According to r2SCAN+U+rVV10, Fe3O4(OH)·2H2O in Cc has a mean atomic volume of 7.9 Å³/atom.
At the r²SCAN level, InO (indium(II) oxide) in I4/mmm shows a bulk modulus K of 96 GPa.